DFT results

tetragonal MgCa2Sr2 (I4/mmm) by r2SCAN → electronic DOS in a window of about ±0.2 eV centered on the Fermi energy 1.069 states/eV per atom
orthorhombic IrSr2Ge (Amm2) by MACE-MPA-0 (machine-learned potential) → shear modulus (VRH average) 16.69 GPa, E_Hill 43.95 GPa, Voigt-Reuss-Hill Poisson ratio ν_VRH 0.316, aggregate compressional wave velocity VP 3.118 km s⁻¹, aggregate shear-wave velocity VS 1.616 km s⁻¹, elastic-constant Debye temperature TD 176.1 K
orthorhombic CuLaO3 (010) (Pbcm), 12.6 Å thick film by PBEsol → ionization potential (IP) 4.73 eV
tetragonal Au5SiSb (P4/mmm), neutral antimony vacancy defect, relative to the pure elements, supercell of 28 atoms by r2SCAN (remark: doubtful) → energy of formation 0.18 eV
TaWMoCo9 (R3m), Zr substituting for Ta, 1 in 4 by r2SCAN+SOC → electronic DOS in a window of about ±0.4 eV centered on the Fermi energy 0.844 states/eV per atom
tetragonal Nb3Se2 (I4/mmm) by HSE06+D3(BJ) (remark: doubtful: it includes the strain energy of another functional's geometry) → formation energy -0.72 eV atom⁻¹
SrCa4Au2 (P21/m), (100) surface, 7.6 Å film by HSE06 → WF 3.01 eV
monoclinic Ni8Co3 (C2/m) by LDA (VWN) → electronic DOS in a window of about ±0.4 eV centered on the Fermi energy 1.325 states/eV per atom, spin polarization around the Fermi energy -63.92 %, largest single-site spin moment (m_max) 1.673 μ_B
tetragonal In2ZnLa3 (110) (P4/mmm), 8.0 Å thick film by HSE06 → calculated band gap Eg 0.00 eV
Sc4Ir3 (R-3m), (0001) surface, 7.3 Å film by HSE06 → calculated band gap Eg 0.00 eV
cubic Os2Th (Fd-3m), neutral thorium vacancy defect, 24-atom supercell by SCAN → electronic DOS in a window of about ±0.4 eV centered on the Fermi energy 0.933 states/eV per atom
orthorhombic ordered Hg0.5Zn0.5S (Pna21) by r2SCAN+D4+SOC (remark: doubtful: it includes the strain energy of another functional's geometry) → formation energy -0.66 eV atom⁻¹